First-principles data

Formula	Space group	System	Theory	Result
CoPS	P21/c	(001) surface, 13.3 Å film	r²SCAN	average distance from each atom to its closest neighbor 2.165 Å; film thickness t from the outermost nuclear positions 11.61 Å; shortest nearest-neighbor distance 2.118 Å
Zr4Co3NiBi4	P-43m	-	GGA-PBEsol	volume 19 Å3/atom
Hf2Zr2TiSe10	P3m1	neutral Zr vacancy (site 1 of 2), 45-atom cell	HSE06+D3(BJ)	calculated E_gap (HOMO-LUMO) 0.000 eV
Cu2CoCrO4	C2/m	point defect Ga_Cr, on 1 of 4 sublattice sites	r²SCAN	substitutional energy 1.1 eV